GaB2N3 (Imm2), (100) surface, 5.4 Å film by PET-OMat-S (machine-learned potential) => surface energy 1.5 J/m2
CaBi$_{2}$(001) surface (Cmcm), 6.8 Å film by DFT-PBEsol (remark: doubtful) => density of states within about 0.2 eV of the Fermi level 0.937 states/eV per atom
HfZrTi$_{2}$N$_{4}$ (I4/mmm), point defect $\mathrm{Pb_{Hf}}$, 1 in 4 by DFT-PBE => density of states within about 0.4 eV of the Fermi level 0.395 states/eV per atom
Ta$_{2}$Ga$_{3}$(100) surface (P4/m), 22.1 Å film by DFT-r2SCAN (remark: doubtful: it includes the strain energy of another functional's geometry) => surface energy 1.9 J/m2
TiNbC$_{2}$(11-20) surface (R-3m), 9.3 Å film by DFT (LDA) (remark: doubtful: it includes the strain energy of another functional's geometry) => surface energy 3.8 J/m2
BaSrSi$_{2}$N$_{4}$ (Cmc2$_{1}$) by revPBE+D3(BJ) => hole mass (harmonic mean over directions) 0.831 m_e
CsCNS (Pnma) by TPSS => computed band gap 4.6 eV
ordered ZnSe$_{0.4}$Te$_{0.6}$ (R3m) by WC => computed band gap 0.6 eV
Zr2CSn MAX phase (P63/mmc), (11-20) surface, 8.4 Å film by DFT-PBE (remark: doubtful: it includes the strain energy of another functional's geometry) => surface energy 1.9 J/m2
ordered Cd$_{0.5}$Zn$_{0.5}$S (Cmc2$_{1}$), point defect $\mathrm{Sb_{Cd}}$, under -2% of biaxial strain in the (10-10) plane (on the ordered crystal's own axes), 12.5% Sb by DFT-PBEsol => lattice constant a 3.859 Å, lattice constant b 6.952 Å, lattice constant c 12.80 Å, mean distance from the doped site to its 4 nearest neighbours 2.654 Å, change in volume per atom -0.294 %
MgPb(100) surface (Pmma), 10.7 Å film by DFT (LDA) (remark: doubtful: it includes the strain energy of another functional's geometry) => surface energy 0.5 J/m2
SnSi7 (P-43m) by GFN1-xTB (tight binding) => volume 23 Å³/atom
Co$_{2}$CuAl(001) surface (C2/c), 8.3 Å film by DFT-r2SCAN => density of states within about 0.2 eV of the Fermi level 0.584 states/eV per atom, spin polarisation near the Fermi level -38.80 %, largest spin moment on one atom 1.863 μB
ScTaO$_{4}$ (scandium tantalate) (I4$_{1}$/a) by DFT-PBE => formation energy -3.1 eV/atom
Cu$_{2}$GaBS$_{4}$(100) surface (I-4), 10.2 Å film by PET-MAD-S 1.6 (machine-learned potential) => surface energy 1.1 J/m2
BN (boron nitride), film, in (10-10) orientation,, about 9 Å thick, with Al for the outermost B by WC => density of states within about 0.2 eV of the Fermi level 0.131 states/eV per atom
InSe (indium monoselenide) (Pnnm) by DFT-PBE => computed smallest direct gap 1.223 eV [measured: InSe (rhombohedral, R3m): smallest direct gap 1.35 eV]
Mg3Zn2CdS3Se3 (P31m) by PBE+D3(BJ) => volume 23 Å³/atom
Hf$_{2}$CN (P4/mmm) by DFT (LDA) => density of states within about 0.4 eV of the Fermi level 0.220 states/eV per atom, energy of mixing from HfN and HfC in the Fm-3m structure -60.51 meV/atom
ScCu$_{3}$In$_{2}$O$_{6}$ (C2/m), point defect $\mathrm{v_{Cu}}$ (q = 0) (site 1 of 2), 36-atom cell, from the pure elements by DFT-PBEsol => formation energy 1.1 eV
ordered Ga$_{0.4}$Al$_{0.6}$As (Cm), point defect $\mathrm{Sn_{Ga}}$ (site 1 of 2), 1 in 6 by DFT-r2SCAN => lattice constant a 7.032 Å, lattice constant b 4.054 Å, lattice constant c 16.57 Å, mean distance from the doped site to its 4 nearest neighbours 2.654 Å, change in volume per atom 2.462 %
rock-salt tin monophosphide(001) surface (Fm-3m), 11.2 Å film by DFT-PBE => work function 4.5 eV
WMoB2 (I-4m2) by MACE-MPA-0 (machine-learned potential) => lowest optical phonon at the zone centre (negative if imaginary) 133.5 cm⁻¹
Ti$_{4}$CN$_{3}$ (P4/mmm), point defect $\mathrm{B_{N}}$ (site 2 of 2), 1 in 12 by DFT-PBE => lattice constant a 3.028 Å, lattice constant c 8.566 Å, mean distance from the doped site to its 6 nearest neighbours 2.155 Å, change in volume per atom 1.036 %
MgCdZn$_{2}$O$_{4}$ (Amm2) by revTPSS => computed band gap 0.7 eV
ordered InSb$_{0.75}$As$_{0.25}$ (P-43m), point defect $\mathrm{Sn_{In}}$, 6.25% Sn by r²SCAN+rVV10 => computed gap between filled and empty levels 0.000 eV
wurtzite AlP (P63mc) by AM05 => volume 21 Å³/atom
InGa$_{2}$Al$_{3}$As$_{6}$ (Cm) by DFT-PBEsol => density 4.606 g/cm³, mean distance to the nearest neighbour 2.463 Å, lattice constant a 7.026 Å, lattice constant b 12.17 Å, lattice constant c 7.017 Å, β of the conventional cell 109.5 °
YAu$_{4}$Ag (F-43m), point defect $\mathrm{v_{Ag}}$ (q = 0), 24-atom cell by DFT-PBEsol => mean outward shift of the defect site's first shell of neighbours 0.000 Å, largest shift of a host atom 0.008 Å
Ba$_{3}$Zr$_{2}$O$_{7}$ (I4/mmm), point defect $\mathrm{Cl_{O}}$ (site 3 of 3), 1 in 14 by DFT-r2SCAN => lattice constant a 4.225 Å, lattice constant c 22.51 Å, mean distance from the doped site to its nearest neighbour 2.699 Å, change in volume per atom 4.016 %
HfZrCo$_{2}$Ni$_{2}$Si$_{4}$ (C2/m) by WC => volume 13 Å³/atom
ZnCdIn4O8 (F-43m) by r²SCAN+rVV10 (remark: doubtful: it includes the strain energy of another functional's geometry) => energy of mixing from CdIn2O4 and ZnIn2O4 in the Fd-3m structure 11.74 meV/atom